[transition-state theory on optB88-vdW//r²SCAN+rVV10] bare (100) face of TiN, reaction [C6H13S]* + Ru(tmm)(CO)3 → [C6H13S]Ru(tmm)(CO)2* + CO (Ru(tmm)(CO)3 = tricarbonyl(trimethylenemethane)ruthenium) at a full inhibitor layer of hexanethiol (bound by HexSH → C6H13S* + ½ H2; 5.6 per nm²), less one molecule per cell,, 1.78 nm² cell, gas at 10 Pa (remark: not checked against measurements; a higher saddle may lie on the way; an unconfirmed saddle; its electronic state is in doubt; other bonds change too; with estimated vibrations): log10(net TOF / s⁻¹) at 150 °C, without competing reactions = -30.2, log10(net TOF / s⁻¹) at 250 °C, without competing reactions = -24.9, log10(net TOF / s⁻¹) at 350 °C, without competing reactions = -21.3
[RPBE//rev-vdW-DF2] Mo(OH)Cl₄* dissociation to MoCl₄* + OH* on β-Mo₂N(001) (Mo/N termination) (remark: this method puts whole depositions too far uphill): ΔE_rxn (species adsorbed separately) = -0.11 eV
[ωB97X-D3(BJ)] gas-phase ligand exchange between MoF₅ and AlH₃ to form MoHF₄ and AlH₂F: r(Mo–H) for the bond formed in the first product = 1.65 angstrom, Mayer bond order of the new Mo-H bond in the first product = 0.97, net atomic charge of Mo in the first product by Hirshfeld partitioning = 0.96 e, length of the new aluminum–fluorine bond in the second reaction product = 1.66 angstrom, Al-F Mayer BO (bond formed, product 2) = 1.08, Hirshfeld charge of the aluminum atom in the second product = 0.61 e
[RPBE] C11b MoSi₂ with Si substituted on Mo sites at the (114)[11̄0] symmetric tilt grain boundary, one antisite atom per 0.81 nm² (remark: not checked against measurements): min E_seg vs. substitutional solute in bulk MoSi₂ (E_seg < 0: segregation favored) = -2.45 eV